First-principles data

EAM (force field) predicts that Ta₄Mo₃ (No. 12) (biaxially strained by -1% in the (001) plane) has an energy relative to the unstrained structure of 3.341 meV per atom and a mean in-plane normal stress in the tension-positive convention of -3.176 GPa.

PET-MAD-S 1.6 (machine-learned potential) predicts that 4H-ZnS (No. 186) (-1% uniaxial strain parallel to [11̄00]) has an energy relative to the unstrained structure of 0.564 meV per atom and a uniaxial stress (tension positive) of -0.911 GPa.

MACE-MPA-0+D3(BJ) (machine-learned potential) predicts that SrMnIn₃ (No. 221) (+2% uniaxial strain parallel to [001]) has an energy relative to the unstrained structure of 3.702 meV per atom and a uniaxial stress (tension positive) of 2.170 GPa.

r2SCAN predicts that Ag₂O₃ (No. 43) (biaxially strained by +2% in the (100) plane) has an energy relative to the unstrained structure of 4.805 meV per atom and a mean in-plane normal stress in the tension-positive convention of 3.292 GPa.